First-principles data

The (110) surface plane of Ni1 Y2 Zn1 (#123) (thickness t = 12.1 Å) was studied in SevenNet-0 (machine-learned potential), where its surface energy γ equals 0.83 J/m2.